{"compound": "B3Al2Sb5", "space_group": "I-4m2", "system": "+0.5% biaxial strain in the (001) plane", "method": "DFT (PBE)", "a [Å]": 3.986, "c lattice constant [Å]": 28.91, "D_calc [g/cm³]": 5.027, "mean nearest-neighbour distance [Å]": 2.415, "minimum first-shell coordination distance d_min of Al [Å]": 2.626, "maximum first-shell bond length around aluminum [Å]": 2.627}